Computed values

1. TiZn (#123): DFT-r2SCAN net magnetic moment μ 0.42 μB per atom
2. HfRuCoAl (#216), fixed HfRuIrAl cell: DFT-HSE06 net magnetic moment μ 0.00 μB per atom
3. Mg4MnSe2Te3 (Imm2): r²SCAN+rVV10 (remark: not the ground state) net magnetic moment μ 0.50 μB per atom
4. Sr2FeNbO6 (#225): revTPSS (remark: not the ground state) net magnetic moment μ 0.50 μB per atom
5. B19 TiAu (Pmma): LAK net magnetic moment μ 0.59 μB per atom
6. CdCoNiPb (#216): DFT (LDA) net magnetic moment μ 0.05 μB per atom
7. FeNiP (#189), shear strain of +1.8% between the [11-20] and [0001] directions: DFT-PBEsol net magnetic moment μ 0.39 μB per atom
8. SrCoCu2O4 (#123): optB88-vdW+U net magnetic moment μ 0.32 μB per atom